First-principles data

When a zirconium atom occupying a titanium lattice site in rock salt TiN in Fm3̄m, cubic (25% Zr doping) is calculated with PBEsol, the density of states N(E) averaged over approximately EF ± 0.4 eV is 0.416 states/eV per atom.
We ran PBE+D3(BJ) on BAlSb2 in R3m and found that its density of states N(E) averaged over approximately EF ± 0.4 eV is 0.077 states/eV per atom.
When NbMo3S8 in P-6m2 is calculated with GFN1-xTB (tight binding) (remark: doubtful: it relaxed to a cell whose proportions differ from the given one's by over 8%), the density of states N(E) averaged over approximately EF ± 0.4 eV is 0.227 states/eV per atom.
When fcc Cu is calculated with SCAN, the density of states N(E) averaged over approximately EF ± 0.4 eV is 0.302 states/eV per atom.
When a neutral zirconium antisite on the hafnium site in ordered Hf₀.₇₅Zr₀.₂₅NbN₂ in P6̄m2, hexagonal (supercell size: 32 atoms) is calculated with LDA, the density of states N(E) averaged over approximately EF ± 0.4 eV is 0.366 states/eV per atom.
We ran r2SCAN+D3(BJ) on a neutral molybdenum antisite on the niobium site (site 1 of 2) in Nb₂MoReS₈ in Pmm2, orthorhombic (supercell size: 24 atoms) (remark: doubtful) and found that its density of states N(E) averaged over approximately EF ± 0.4 eV is 0.133 states/eV per atom.
When a neutral selenium antisite on the sulfur site (site 4 of 4) in TiMoS₂Se₂ in P3m1, trigonal (supercell size: 36 atoms) is calculated with PBE+D3(BJ), the density of states N(E) averaged over approximately EF ± 0.4 eV is 0.287 states/eV per atom.
We ran PBEsol on an arsenic atom occupying an oxygen lattice site (site 1 of 5) in WReO₆ in Pmma, orthorhombic (4.17% As doping) and found that its density of states N(E) averaged over approximately EF ± 0.4 eV is 0.214 states/eV per atom.
We ran LDA on a neutral P vacancy (site 2 of 2) in Ti2P in P-62m (27-atom cell) (remark: doubtful) and found that its density of states N(E) averaged over approximately EF ± 0.4 eV is 0.725 states/eV per atom.
We ran PBEsol on Nb₄NiSi in P4/mcc, tetragonal and found that its density of states N(E) averaged over approximately EF ± 0.4 eV is 0.863 states/eV per atom.
We ran WC on CsCl-type YZn and found that its density of states N(E) averaged over approximately EF ± 0.4 eV is 0.922 states/eV per atom.
When a free-standing 2D crystal of NbS₂ is calculated with LDA (VWN) (remark: doubtful), the density of states N(E) averaged over approximately EF ± 0.4 eV is 0.674 states/eV per atom.
When face-centered cubic Li is calculated with PBE, the density of states N(E) averaged over approximately EF ± 0.4 eV is 0.494 states/eV per atom.
We ran PBEsol on LaPt₅ in P6/mmm, hexagonal and found that its density of states N(E) averaged over approximately EF ± 0.4 eV is 0.655 states/eV per atom.
We ran r2SCAN on a neutral Li vacancy (next to 4 Li and 4 Pb) in Li3Pb in Fm-3m (32-atom cell) and found that its density of states N(E) averaged over approximately EF ± 0.4 eV is 0.324 states/eV per atom.
We ran PBEsol on TiAu2 in I4/mmm (under -0.8% of biaxial strain in the (001) plane) and found that its density of states N(E) averaged over approximately EF ± 0.4 eV is 0.636 states/eV per atom, its spin polarization ratio near the Fermi energy is 21.00 % and its highest spin magnetic moment among all atomic sites is 0.239 Bohr magnetons.
When a neutral palladium antisite on the platinum site (site 1 of 2) in PtPd₂NiSi₄ in Pm, monoclinic (supercell size: 32 atoms) is calculated with PBEsol, the density of states N(E) averaged over approximately EF ± 0.4 eV is 0.280 states/eV per atom.
We ran r2SCAN on a neutral O interstitial in Ba2PdO3 in Immm (30-atom cell) and found that its density of states N(E) averaged over approximately EF ± 0.4 eV is 0.140 states/eV per atom.
We ran LDA on YNbSe4 in P2/m and found that its density of states N(E) averaged over approximately EF ± 0.4 eV is 0.263 states/eV per atom.
We ran PBE on B₄N₃As in Pmm2, orthorhombic and found that its density of states N(E) averaged over approximately EF ± 0.4 eV is 0.024 states/eV per atom.
When Mn substituting for Mo in Mo in Im-3m (1 in 32) is calculated with PBEsol, the density of states N(E) averaged over approximately EF ± 0.4 eV is 0.701 states/eV per atom, the spin polarization ratio near the Fermi energy is 6.75 %, the total spin magnetic moment of the cell is 2.839 Bohr magnetons and the highest spin magnetic moment among all atomic sites is 2.537 Bohr magnetons.
When Hf₃Ta₃BC₅ in Cm, monoclinic is calculated with r2SCAN, the density of states N(E) averaged over approximately EF ± 0.4 eV is 0.245 states/eV per atom.
We ran revPBE on B substituting for N in Ti3CN2 in P-3m1 (25% B) and found that its density of states N(E) averaged over approximately EF ± 0.4 eV is 0.362 states/eV per atom.
When Br substituting for Te in TiPtSe2Te2 in P-3m1 (25% Br) is calculated with LDA, the density of states N(E) averaged over approximately EF ± 0.4 eV is 0.687 states/eV per atom, the total spin magnetic moment of the cell is 0.000 Bohr magnetons and the highest spin magnetic moment among all atomic sites is 0.000 Bohr magnetons.
When Nb5MoN6 in P-6m2 is calculated with PBE, the density of states N(E) averaged over approximately EF ± 0.4 eV is 0.283 states/eV per atom.
When I substituting for Se (site 2 of 3) in NbWSe3Te in P3m1 (1 in 12) is calculated with PBE+D3(BJ) (remark: doubtful: the average over energy may be far from the value at the Fermi level itself, and can even change the other way), the density of states N(E) averaged over approximately EF ± 0.4 eV is 0.362 states/eV per atom.
When Li2Ga in Cmcm is calculated with PBEsol, the density of states N(E) averaged over approximately EF ± 0.4 eV is 0.244 states/eV per atom.
When ordered NbSe₁.₅Te₀.₅ in P3m1, trigonal is calculated with SCAN (remark: doubtful: the average over energy may be far from the value at the Fermi level itself, and can even change the other way), the density of states N(E) averaged over approximately EF ± 0.4 eV is 0.702 states/eV per atom.
We ran r2SCAN+rVV10 on a neutral H interstitial in HfZrCN in R3m (28-atom cell) and found that its density of states N(E) averaged over approximately EF ± 0.4 eV is 0.211 states/eV per atom.
When V substituting for Ru in Ru in Fm-3m (1 in 27) is calculated with PBEsol, the density of states N(E) averaged over approximately EF ± 0.4 eV is 1.082 states/eV per atom.
We ran SCAN on a tin atom occupying an aluminum lattice site (next to 8 Al, 1 Ti and 3 W) in TiWAl₆ in C2/m, monoclinic (substitution level 1/18) and found that its density of states N(E) averaged over approximately EF ± 0.4 eV is 0.310 states/eV per atom.
We ran LDA on a neutral titanium antisite on the gallium site in Hf₃Ti₂Ga₃ in P6₃/mcm, hexagonal (supercell size: 32 atoms) (remark: doubtful: the average over energy may be far from the value at the Fermi level itself, and can even change the other way) and found that its density of states N(E) averaged over approximately EF ± 0.4 eV is 0.922 states/eV per atom.